Calculated properties

When an ordered monolayer of the phosphonic acid C7H9O3P (R-PO(OH)2 → RPO3H* + ½ H2, R = benzyl) on bare Ni(111) substrate (3.85 molecules per square nanometre, with 2 in the computational cell) is calculated with BEEF-vdW on rev-vdW-DF2 geometries (remark: not checked against measurements; uncertain by about 0.2 μB), the adsorption-induced change in the spin magnetic moment of the ferromagnetic slab is 0.2 μB per molecule.